Simulation summary

| formula | symmetry | theory | magnetization M [μB/atom] |
|---|---|---|---|
| PaB2O5 | I4_1/amd, no. 141 | DFT (r2SCAN) | 0.00 |
| (SCl3)(ICl4) | Cm, no. 8 | r2SCAN+D4 | 0.00 |
| Cr2MnFe2B2 | Amm2 | DFT (r2SCAN) | 1.07 |
| Mn2TlAsTe | P4/mmm | DFT (r2SCAN) | 0.00 |
| LaCoGa | P4/nmm, no. 129 | DFT (r2SCAN) | 0.00 |
| Cs2PbSn | Pmmn, no. 59 | DFT (r2SCAN) | 0.00 |
| NbOsB | Pmma | DFT (r2SCAN) | 0.00 |
| Cd3AsI3 | Pmm2, no. 25 | r2SCAN+rVV10 | 0.00 |
| BaCu4Sn2 | R-3m, no. 166 | DFT (r2SCAN) | 0.00 |
| Ca2NiGe6 | C2/m, no. 12 | DFT (r2SCAN) | 0.00 |
| CsNbS3 | P6_3mc, no. 186 | r2SCAN+rVV10 | 0.00 |
| Tl2PtCl4 | P4/mmm | DFT (r2SCAN) | 0.00 |